DFT results

Task: estimate the EAM (force field) result for ZrFeCo4 [F-43m] (-3.6% biaxial strain in the (001) plane).
Answer: volume per atom 12 Å³ per atom